At the r²SCAN with HSE06 band edges level, O vacancy in Lu2Sn2O7 [Fd-3m] (site 48f at 0.41 0.12 0.12) (remark: further charges may be stable) shows a transition level above valence band (+2/0) of 2.44 eV and a transition level below conduction band (+2/0) of 1.98 eV. At the r²SCAN level, the Si_Al–Ga_Al pair in corundum (Al2O3) shows a metastable transition level above valence band (+1/0) of 6.43 eV, a metastable transition level above valence band (0/-1) of 5.96 eV and a metastable transition level above valence band (-1/-2) of 6.96 eV. At the HSE06 level, the (110) facet of loellingite FeAs2 (As-terminated, with As and 2 Fe beneath, from the bulk band edges) shows an ionization potential of 5.82 eV. At the r²SCAN level, the (101) facet of tetragonal HgBeS2 [I-42d, tetragonal] (terminated by a half-occupied layer of S, with Hg beneath, from the bulk band edges) shows an electron affinity of 4.67 eV. At the r²SCAN level, the (0001) facet of hexagonal Sc7P3 [P63mc, hexagonal] (terminated by 3 P, with 3 Sc beneath) shows a work function of 3.58 eV. According to r²SCAN, the (100) facet of monoclinic RhSiTe [P21/c, monoclinic] (Te-terminated, with Rh beneath) has an outer atoms move out from slab middle (Te) of 0.15 Å. At the HSE06 level, the (10-10) surface of BaSr2O3 [P-3m1] (ending in half a plane of BaO over SrO, from the bulk band edges) shows an ionization potential of 4.39 eV. According to r²SCAN+rVV10 with HSE06 band edges, O vacancy in Sr4Bi2O [I4/mmm] (remark: further charges may be stable; By its imaginary polar vibration the perfect crystal would distort at 0 K, and these numbers are for the undistorted form) has a unpaired electrons (charge +1) of 1 and a unpaired electrons (charge 0) of 0.00.